1. ordered ZnSiAs$_{0.5}$P$_{1.5}$ (space group C2): HSE06 with spin-orbit coupling where it matters, averaged at 300 K, over all directions HSE06 mean hole effective mass m$_h$* 0.42 m0
2. SrCaGe (space group Pnma): HSE06 with spin-orbit coupling where it matters, averaged at 300 K, over all directions HSE06 mean hole effective mass m$_h$* 0.50 m0
3. AgZn2GaSe4 (space group I-42m): HSE06 with spin-orbit coupling where it matters, averaged at 300 K, over all directions HSE06 mean hole effective mass m$_h$* 0.73 m0
4. Ag2MgGeO4 (space group Pc), carriers: holes: HSE06 with spin-orbit coupling where it matters, averaged at 300 K, over all directions HSE06 mean hole effective mass m$_h$* 6.95 m0
5. CuHgInTe$_3$ (space group Cm): HSE06 with spin-orbit coupling where it matters, averaged at 300 K, over all directions HSE06 mean hole effective mass m$_h$* 0.38 m0
6. In$_2$AlSb$_3$ (space group I$\bar{4}$m2): HSE06 with spin-orbit coupling where it matters, averaged at 300 K, over all directions HSE06 mean hole effective mass m$_h$* 0.28 m0
7. CuGa$_3$As$_2$Se$_2$ (space group P$\bar{4}$m2): HSE06 with spin-orbit coupling where it matters, averaged at 300 K, over all directions HSE06 mean hole effective mass m$_h$* 0.57 m0
8. ordered BeSn$_{0.5}$Si$_{0.5}$As$_2$ (space group I$\bar{4}$): HSE06 with spin-orbit coupling where it matters, averaged at 300 K, over all directions HSE06 mean hole effective mass m$_h$* 0.32 m0
9. AgScSe2 (space group P-3m1): HSE06 with spin-orbit coupling where it matters, averaged at 300 K, over all directions HSE06 mean hole effective mass m$_h$* 0.33 m0
10. ordered Hg$_{0.2}$Cd$_{0.8}$Se (space group R3m): HSE06 with spin-orbit coupling where it matters, averaged at 300 K, over all directions HSE06 mean hole effective mass m$_h$* 0.65 m0
11. AgCu$_2$PS$_4$ (space group Pmn2$_1$): HSE06 with spin-orbit coupling where it matters, averaged at 300 K, over all directions HSE06 mean hole effective mass m$_h$* 0.73 m0
12. wurtzite AlN: HSE06 with spin-orbit coupling where it matters, averaged at 300 K, over all directions HSE06 mean hole effective mass m$_h$* 0.95 m0
13. Mg3Cd2Se5 (space group I-4m2): HSE06 with spin-orbit coupling where it matters, averaged at 300 K, over all directions HSE06 mean hole effective mass m$_h$* 1.24 m0
14. Sn2Sb2Te5 (space group P-3m1): HSE06 with spin-orbit coupling where it matters, averaged at 300 K, over all directions HSE06 mean hole effective mass m$_h$* 0.31 m0
15. Tl2HgSnSe4 (space group I-42m): HSE06 with spin-orbit coupling where it matters, averaged at 300 K, over all directions HSE06 mean hole effective mass m$_h$* 0.60 m0
16. CdGaSbTe (space group Pmn21), carriers: holes: HSE06 with spin-orbit coupling where it matters, averaged at 300 K, over all directions HSE06 mean hole effective mass m$_h$* 0.28 m0